{"formula": "IrNb₂Os₄Ta", "sg": "Amm2, #38", "xc": "r2SCAN", "ρ_calc [g cm⁻³]": 17.61, "cohesive energy of the solid [eV/atom]": 7.85, "DOS at E_F [per eV per atom]": 0.379}
{"formula": "Cr4O5(OH)3", "sg": "Pm", "xc": "r2SCAN+U", "ρ_calc [g cm⁻³]": 4.60, "DOS at E_F [per eV per atom]": 0.067}
{"formula": "BaFe₂O₄", "sg": "C2, #5", "xc": "r2SCAN+U", "ρ_calc [g cm⁻³]": 4.52, "experiment": "BaFe2O4 (hexagonal, P63/mmc): density = 4.78 g/cm³ (298 K, X-ray)"}
{"formula": "Ca₃La₂O₆", "sg": "C2/m, #12", "xc": "r2SCAN", "ρ_calc [g cm⁻³]": 4.48, "energy relative to the most stable decomposition products [meV atom⁻¹]": 137, "cohesive energy of the solid [eV/atom]": 6.13}